{"compound": "NdNa3Br6", "space_group": "#146", "method": "the Bethe-Salpeter equation (on r²SCAN's bands)", "lowest singlet exciton binding energy from the Bethe–Salpeter equation [eV]": 1.651, "exciton singlet–triplet splitting [meV]": 181.1, "polarization-maximized oscillator strength of the lowest bright excitonic transition [per nm³]": 1.1, "total oscillator strength of the lowest bright exciton [per nm³]": 0.71, "energy spacing from the lowest singlet exciton (S_1) to the first nondark one [meV]": 0.000, "E(first bright exciton) − E(S_1) [meV]": 200}
{"compound": "BiAuNa", "space_group": "#216", "method": "r2SCAN meta-GGA", "calculated energy gap [eV]": 0.00}
{"compound": "Al8Mn4Sc", "space_group": "#139", "method": "r2SCAN meta-GGA", "compression modulus [GPa]": 99}
{"compound": "copper chromite (CuCr2O4)", "space_group": "#141", "system": "gap: own, wavelength: 193, period: 100, width: 30, height: 150", "method": "r²SCAN+U, with independent particles", "n_film(193 nm)": 2.38, "optical constant k of the film at 193 nm": 1.32}
{"compound": "CoCaSiN", "space_group": "#129", "method": "r2SCAN meta-GGA", "mean atomic volume [Å³ per atom]": 13.9}
{"compound": "NiScGe", "space_group": "#62", "method": "r2SCAN meta-GGA", "clean-limit λ_L (r2SCAN, SOC-corrected where applicable) [nm]": 65, "r2SCAN superconducting coherence length in the clean limit, including any spin-orbit correction [nm]": 2696, "λ⟨ω²⟩ (r2SCAN, with any SOC correction) [meV²]": 143, "Allen-Dynes logarithmic average frequency ω_ln (r2SCAN, any SOC correction included) [meV]": 17.1}
{"compound": "U2PrO6", "space_group": "#164", "method": "r2SCAN meta-GGA", "crystallographic density D_x [g/cm^3]": 9.58, "energy above the convex hull of competing phases [meV per atom]": 6, "density of states at the Fermi level [per eV per atom]": 0.38}
{"compound": "PbKBP2O8", "space_group": "#9", "method": "r2SCAN meta-GGA", "crystallographic density D_x [g/cm^3]": 4.11, "energy above the convex hull of competing phases [meV per atom]": -16, "cohesive energy E_c [eV/atom]": 5.40, "experiment": "PbKBP2O8 (I-42d): density 4.185 g/cm³ (single crystal, calculated from X-ray cell, X-ray diffraction)"}
{"compound": "MgSrBaAs2", "space_group": "#36", "method": "r²SCAN+rVV10", "compression modulus [GPa]": 41}
{"compound": "germanium monoxide (GeO)", "space_group": "#19", "method": "HSE06 hybrid DFT", "formation energy from the elements [eV/atom]": -1.09, "experiment": "GeO (phase not stated): formation enthalpy -261.9 kJ/mol (298 K)"}
{"compound": "Sc2SbS", "space_group": "#62", "method": "r2SCAN meta-GGA", "calculated energy gap [eV]": 0.00}
{"compound": "Ga2Co3Ta", "space_group": "#164", "method": "r²SCAN+rVV10", "largest atomic magnetic moment [μ_B]": 0.90, "saturation magnetization [T]": 0.32, "magnitude of the spin polarisation of the Fermi-level density of states [%]": 53, "E(lowest non-FM order) − E(FM) [meV per magnetic atom]": 51}